## ZnAuHf4 (space group Cmmm, No. 65)
MACE-MPA-0 (machine-learned potential) results
remark: without LO-TO splitting
top optical phonon: 148 cm⁻¹

## ordered Al0.25In0.75Te (space group Pm-3m, No. 221)
PET-OMat-S (machine-learned potential) results
remark: without LO-TO splitting
top optical phonon: 116 cm⁻¹

## Cu2SiO4 (space group I-42d, No. 122)
PBEsol+DMFT results
calculated band gap: 4.59 eV

## WRbCs2Cl6 (space group Fm-3m, No. 225)
DFT-PBEsol results
energy of formation: -1.43 eV per atom

## SnTiZrS6 (space group P3m1, No. 156), under uniaxial strain of +2% in the [11-20] direction, other dimensions fixed
DFT (LDA) results
calculated smallest direct gap: 0.351 eV

## CoSi2 (space group P4/mmm, No. 123)
RPA@PBEsol results
remark: doubtful: it includes the strain energy of another functional's geometry
energy of formation: -0.20 eV per atom
experimental value: CoSi2 (Fm-3m): formation enthalpy -102.8 kJ/mol

## Hf3Nb5Ru4 (space group I4/mmm), -1% uniaxial strain along [001]
DFT-PBEsol results
remark: without LO-TO splitting
top optical phonon: 228 cm⁻¹

## Ti4C3O (space group Cmmm)
r2SCAN+rVV10 results
volume: 10.0 Å³ per atom

## AgNb8 (space group I4/mmm, No. 139), +1% biaxial strain parallel to (001)
MVS results
calculated band gap: 0.00 eV

## Ru3As7P5 (space group P1), +2% uniaxial strain along [010]
DFT-PBEsol results
remark: doubtful
mean electronic relative permittivity: 21.08
long-wavelength refractive index (mean over directions): 4.591

## Zn3HgSe2Te2 (space group R3m, No. 160), under uniaxial strain of +2% in the [1-100] direction, other dimensions fixed
r2SCAN+D3(BJ) results
energy relative to the unstrained cell: 2.781 meV/atom
uniaxial stress, positive in tension: 1.643 GPa

## CuInSTe (space group I212121)
DFT-PBEsol results
lowest optical phonon at the zone centre (negative if imaginary): 56.24 cm⁻¹

## Cu2Zr2GeSiP2 (space group P-4m2, No. 115)
PET-MAD-S 1.6 (machine-learned potential) results
elastic constant C44: 84.05 GPa
Poisson's ratio (Hill average): 0.228
longitudinal speed of sound in a polycrystal: 6.099 km/s
transverse speed of sound in a polycrystal: 3.620 km/s
elastic Debye temperature: 478.9 K

## ordered In0.5Al0.5N (space group P3m1, No. 156)
DFT-r2SCAN results
lattice constant a: 3.309 Å
lattice constant c: 5.456 Å
density: 5.450 g/cm³
mean distance to the nearest neighbour: 1.951 Å
shortest distance from In to its first shell of neighbours: 2.098 Å
longest distance from In to its first shell of neighbours: 2.184 Å

## monoclinic NbAlO4 (space group C2/m, No. 12), -1% biaxial strain parallel to (001)
HSE06+BSE results
binding energy of the lowest direct exciton: 1.009 eV
energy of the lowest bright exciton: 4.466 eV
refractive index at 589 nm with excitons: 2.078

## BaPdTe (space group I41md)
DFT-PBEsol results
calculated smallest direct gap: 0.389 eV

## RuTlLiH6 (space group P312, No. 149)
PET-OMat-S (machine-learned potential) results
lowest optical phonon at the zone centre (negative if imaginary): 74.18 cm⁻¹

## InCo2Mg (space group Fm-3m, No. 225)
DFT-r2SCAN results
calculated band gap: 0.00 eV

## ordered Sn0.125Si0.875 (space group R3m, No. 160), in the GeSi7 lattice
DFT-HSE06 results
remark: doubtful
calculated smallest direct gap: 1.064 eV

## Cu2CrGaO4 (space group C2/m)
DFT-PBEsol results
energy of formation: -1.41 eV per atom

## Zn2SrBa3As2Sb2 (space group Pm, No. 6)
DFT-PBEsol results
transverse speed of sound in a polycrystal: 1.611 km/s
elastic Debye temperature: 167.3 K

## NbLaO4 (space group P21/c, No. 14)
DFT-r2SCAN results
mean distance from the La site to its 6 nearest neighbours: 2.440 Å

## PtSr4 (space group P2/m, No. 10)
HISS results
density of states within about 0.2 eV of the Fermi level: 0.622 states/eV per atom

## NiPt3Fe2 (space group C2/m, No. 12)
rVV10 results
calculated band gap: 0.00 eV